Computed values

crystal & symmetry & functional & volume [Å³/atom] \\
\hline
Ca$_3$Mn$_2$CmO$_8$ & P4mm & r2SCAN+U & 12 \\